Computed values

[an optimally tuned hybrid (PBE-based)] tetragonal Cs2I6SbTl (I4/m): tuned fraction of short-range exact exchange = 44.3 %, spread of the WF selected for tuning = 2.66 Å²
[an optimally tuned hybrid (PBE-based)] orthorhombic CsZnInCl4 (cesium zinc indium chloride) (Pnma): tuned fraction of short-range exact exchange = 53.9 %, spread of the WF selected for tuning = 2.56 Å²